Simulation summary

r²SCAN+SOC predicts that GeLu₄S₄Si₃ (I4̄2m, no. 121) has a ΔHf of -1.41 eV atom⁻¹.

MACE-MPA-0 (machine-learned potential) predicts that FeIrLaSi₂ (I4̄m2, no. 119) has a shear modulus (VRH average) of 80.15 GPa, a VRH Young's modulus of 200.2 GPa, a C11 of 246.6 GPa, a C12 of 80.25 GPa, a C13 of 86.75 GPa and a C33 of 198.7 GPa.